Computed values

Within PBEsol ΔSCF on HSE06 geometries, a Si atom (bonded to 3 Si at 2.35 to 2.51 Å; 2.0 Å from the defect's centre; 6.2 Å into the Si from the interface) at a Si vacancy (charge 0; 7.7 Å into the Si from the interface) in a stack of SiO2 on (001)-oriented Si with 1.5% compressive biaxial strain applied (remark: atoms' shifts narrowly missed their lab check; one small model of the interface; the frozen core made Si's shifts 12% too large in test molecules) is found to have a Si 2p core-level shift (CLS) referenced to the same atom in the defect-free cell of 0.08 eV, a Si 2p ΔBE, initial-state part (with defect minus without, same atom) of 0.48 eV and a Si 2p chemical shift due to final-state effects, relative to the same atom in the defect-free system of -0.40 eV. Within r2SCAN ΔSCF on HSE06 geometries, a Si atom (bonded to 3 O at 1.65 to 1.69 Å and 1 Si at 2.56 Å; 1.4 Å from the defect's centre; 5.6 Å into the amorphous SiO2 from the interface at the Si face (0001) of 4H-SiC) at an O vacancy (charge 0; 5.4 Å into the amorphous SiO2 from the interface at the C face (000-1) of 4H-SiC) in a stack of nitrided SiO2 on the polar faces of 4H-SiC (remark: atoms' shifts narrowly missed their lab check; one small model of the interface; the frozen core made Si's shifts 12% too large in test molecules) is found to have a Si 2p core-level shift (CLS) referenced to the same atom in the defect-free cell of -0.56 eV. Within r2SCAN ΔSCF, B_Si-S_C in 4H-SiC (P63mc, no. 186) (4H polytype, charge +1, on the Si site with 4 C at 1.88 to 1.89 Å and the C site with 4 Si at 1.88 to 1.90 Å, atom: Si with 3 C at 1.84 Å and 1 S at 2.18 Å, 2.2 Å from the defect) (remark: such values missed their lab check; the frozen core may make Si's shifts 10 to 20% too large) is found to have a ΔEB(Si 2p) relative to the same site in the perfect lattice of 0.92 eV, a Si 2p core-level binding energy shift relative to the average over Si sites in the perfect crystal of 0.90 eV, a Si 2p BE shift due to initial-state effects, relative to the same lattice site in the pristine bulk of 0.93 eV and a final-state contribution to the Si 2p core-level shift relative to the same site in the perfect crystal of -0.01 eV. A Si atom (bonded to 3 Si at 2.39 to 2.44 Å; 0.0 Å from the defect's centre; 0.2 Å into the Si from the Si/SiO2 interface at the channel's upper face) at a Si dangling bond (backed by three Si) (charge -1; 0.2 Å into the Si from the Si/SiO2 interface at the channel's upper face) in a stack of Hf0.5Zr0.5O2/SiO2 gate stack on Si(001) was studied in PBEsol ΔSCF on HSE06 geometries (remark: atoms' shifts narrowly missed their lab check; one small model of the interface; the frozen core made Si's shifts 12% too large in test molecules), where its Si 2p BE shift (zero at the mean line inside defect-free Si) equals -1.05 eV, its Si 2p binding energy shift due to initial-state effects, relative to the line averaged over the silicon interior before the defect is introduced equals -1.00 eV and its screening contribution to the Si 2p binding-energy shift with respect to the average inside the silicon without the defect equals -0.05 eV. Within HSE06 ΔSCF, a Si atom (bonded to 4 O at 1.58 to 1.69 Å; 6.6 Å from the defect's centre; 0.9 Å into the amorphous SiO2 from the interface) at an O vacancy with added H (charge +3; 1.4 Å into the amorphous SiO2 from the interface) in a stack of orthorhombic Hf0.5Zr0.5O2(100) on amorphous SiO2 (remark: atoms' shifts narrowly missed their lab check; one small model of the interface; the alloy is an ordered stand-in; includes a wider rearrangement of the stack; atoms move off their sites; the passivant doesn't stay bonded at the defect; the frozen core made Si's shifts 12% too large in test molecules) is found to have a Si 2p core-level shift (CLS) referenced to the same atom in the defect-free cell of 0.79 eV.